Computed values

PtS (space group Fm-3m) was studied in r²SCAN, where its density of states within about 0.4 eV of the Fermi energy equals 0.442 states/eV per atom, its Voigt–Reuss–Hill shear modulus equals 39.85 GPa, its Hill Young's modulus E$_H$ equals 110.8 GPa, its single-crystal elastic constant C11 equals 284.4 GPa, its single-crystal elastic constant C12 equals 109.2 GPa and its single-crystal elastic constant C44 equals 22.03 GPa.